## Au2CdI4 (I-42m)
BEEF-vdW results
heat of formation: -0.40 eV atom⁻¹